Task: estimate the r²SCAN result for Ca3Zn3Ga [C2/m].
Answer: lightness in the CIE L*a*b* color space 82, color coordinate a* 2, CIELAB yellow-blue coordinate b* 7 and C*_ab 8

Q: What does r²SCAN+rVV10 give for Cs2Se2Cl [C2/m]?
A: The 4p-projected local density of states at the Fermi level per eV per selenium atom is 0.040 and the 3p-projected local density of states at the Fermi level per eV per chlorine atom is 0.00.

Q: What does r²SCAN shifted to the HSE06 gap give for CaGa2As2 [P2/m]?
A: The refractive index extrapolated to infinite wavelength is 3.39, the high-frequency dielectric constant ε_∞ is 11.5, the real refractive index (589 nm) is 4.11, the zero-frequency electronic birefringence Δn(0) is 0.047, the birefringence at 589 nm is 0.096 and the direct-transition absorption onset at α = 1 × 10⁴ cm⁻¹ is 1.41 eV.

Q: What does r²SCAN give for Ca2ZnGa7 [P-4m2]?
A: The interband ε_2 averaged over 800–2500 nm is 19.

Q: What does r²SCAN+rVV10 shifted to the HSE06 gap give for RbAg2BrCl2 [P21/m]?
A: The refractive index n_b at 589 nm is 1.90, the refractive index n for 589 nm light polarised at 33° to the c axis is 1.91 and the n(589 nm) at 15° from the a axis is 1.95.

Q: What does r²SCAN give for PdAgZn4 [C2/m]?
A: The Zn–Zn nearest-neighbor distance is 2.59 Å, the Pd–Zn nearest-neighbor distance is 2.63 Å and the Ag–Zn nearest-neighbor distance is 2.70 Å.

Q: What does r²SCAN give for Na2PbO2 (sodium plumbite) [Pbcn]?
A: The Pb–O nearest-neighbor distance is 2.13 Å and the Na–O nearest-neighbor distance is 2.24 Å.

Q: What does r²SCAN give for LaTa2N4 [Cmcm]?
A: The modulus of the tantalum nuclear quadrupole coupling e²Qq/h is 1668 MHz and the highest nuclear quadrupole resonance frequency of tantalum is 357 MHz.

Q: What does r²SCAN+rVV10 give for Fr2SbI5 [I4mm]?
A: The Sb 5s electron count per atom (filled states) is 1.9, the occupied Sb 5s band centre relative to the VBM is -8.25 eV, the Sb 5p electron count per atom (filled states) is 2.5, the I 5p electron count per atom (filled states) is 5.4 and the occupied I 5p band centre relative to the VBM is -1.38 eV.

Q: What does r²SCAN give for V3Mo2Cr [Cmmm]?
A: The Fermi-level density of states is 0.80 per eV per atom.

Q: What does r²SCAN give for K3NaIrO6 [R-3c]?
A: The Ir–O nearest-neighbor distance is 1.87 Å, the Na–O nearest-neighbor distance is 2.38 Å and the K–O nearest-neighbor distance is 2.71 Å.

Task: estimate the r²SCAN result for Fe3Co4Rh [P4/mmm].
Answer: elastic stiffness constant C11 351 GPa, elastic stiffness constant C12 67.5 GPa, elastic stiffness constant C13 177 GPa, elastic stiffness constant C33 274 GPa, elastic stiffness constant C44 145 GPa and elastic stiffness constant C66 62.4 GPa

Q: What does r²SCAN give for Ti3Ni4 [R-3]?
A: The Ti–Ni nearest-neighbor distance is 2.42 Å and the Ni–Ni nearest-neighbor distance is 2.50 Å.

Q: What does r²SCAN+rVV10 give for C12H16N2NiO8 [P-1]?
A: The C 2p electron count per atom (filled states) is 2.5, the occupied C 2p band centre relative to the VBM is -5.50 eV, the O 2p electron count per atom (filled states) is 4.9 and the occupied O 2p band centre relative to the VBM is -4.26 eV.

Task: estimate the r²SCAN+rVV10 shifted to the HSE06 gap result for BaAg4Br6 [I-42m].
Answer: real part of the refractive index at 589 nm with the electric field perpendicular to c 2.01 and refractive index at 589 nm for light polarized along c 2.08

Q: What does r²SCAN give for RbRa4F10 [I4/mmm]?
A: The computed band gap with SOC is 0.00 eV.

Task: estimate the r²SCAN+rVV10 result for Y2SbS [R-3m].
Answer: elastic stiffness constant C11 138 GPa, elastic stiffness constant C12 37.7 GPa, elastic stiffness constant C13 59.9 GPa, elastic stiffness constant C33 126 GPa, elastic stiffness constant C44 70.3 GPa and elastic stiffness constant C14 22.2 GPa

Q: What does r²SCAN give for TiCo4Zn3 [I4/mmm]?
A: The electric field gradient V_zz at Ti is -0.42 ×10²¹ V/m², the asymmetry parameter η of the Ti EFG tensor is 0.56, the modulus of the titanium nuclear quadrupole coupling e²Qq/h is 2.53 MHz, the highest nuclear quadrupole resonance frequency of titanium is 0.524 MHz, the electric field gradient V_zz at Co is -1.92 ×10²¹ V/m² and the asymmetry parameter η of the Co EFG tensor is 0.94.

Task: estimate the r²SCAN result for YMn12C6 [R-3m].
Answer: net magnetic moment μ 0.00 μ_B/atom

Q: What does r²SCAN give for Hf2ZrRh4Si4 [Immm]?
A: The elastic stiffness constant C44 is 97.5 GPa, the elastic stiffness constant C55 is 104 GPa and the elastic stiffness constant C66 is 122 GPa.

Q: What does r²SCAN give for bcc elemental chromium?
A: The elastic stiffness constant C11 is 303 GPa, the elastic stiffness constant C12 is 8.5 GPa and the elastic stiffness constant C44 is 107 GPa.
Experiment gives Cr (Im-3m) a C11 of 350 GPa (single crystal, 293 K), a C12 of 67.8 GPa (bcc, single crystal, 298 K) and a C44 of 101 GPa (cubic, single crystal, 298 K, adiabatic).

Task: estimate the r²SCAN result for LaSc2 [P-3m1].
Answer: Fermi-level density of states 0.95 per eV per atom

Task: estimate the r²SCAN result for CaZn3Si2 [C2/m].
Answer: computed band-gap energy 0.00 eV

Task: estimate the r²SCAN result for RbTlPbBr6 [P312].
Answer: non-SOC r2SCAN band gap 1.57 eV

Q: What does r²SCAN give for MgIn2TiO6 [R3]?
A: The elastic stiffness constant C15 is 2.3 GPa.

Task: estimate the r²SCAN result for Nb5Ga13 [Cmmm].
Answer: Im ε_inter at ħω = 0.5 eV 21, Im ε_inter at ħω = 0.75 eV 19, Im ε_inter at ħω = 1 eV 18, Im ε_inter at ħω = 1.25 eV 15, Im ε_inter at ħω = 1.5 eV 14 and Im ε_inter at ħω = 2 eV 22

Q: What does r²SCAN give for Co3CuAl4 [P4/mmm]?
A: The formation energy from the elements is -0.47 eV/atom.

Task: estimate the r²SCAN result for U3Pt3Sb4 [I-43d].
Answer: largest spin magnetic moment in an atom-centered sphere 2.14 μ_B, mean spin-splitting energy over the uppermost 1 eV of the occupied bands 0.019 eV, splitting between spin-up and spin-down bands averaged over the bottom 1 eV of empty states 0.015 eV and energy difference E_non-AM − E_AM between the most stable non-altermagnetic and altermagnetic orders 0.2 meV per magnetic atom

Task: estimate the r²SCAN result for Y3Zn2Al7 [R-3m].
Answer: reflectance at a wavelength of 450 nm 61 %, reflectance at a wavelength of 550 nm 63 %, reflectance at a wavelength of 633 nm 64 % and reflectance at a wavelength of 650 nm 64 %

Q: What does r²SCAN give for Ba2Pt3CuSb4 [P-4m2]?
A: The abs. cross section per particle volume (small sphere in water, 400–700 nm) is 21 μm²/μm³ and the abs. cross section per particle volume (small sphere in water, 700–1350 nm) is 8.4 μm²/μm³.

Q: What does r²SCAN give for LiLaZr2N4 [Cmcm]?
A: The average Bader charge of Li is 0.83 e, the average Bader charge of La is 1.87 e, the average Bader charge of Zr is 2.31 e and the average Bader charge of N is -1.83 e.

Q: What does r²SCAN+rVV10 give for VTeSe [C2/m]?
A: The Fermi-level density of states is 0.39 per eV per atom.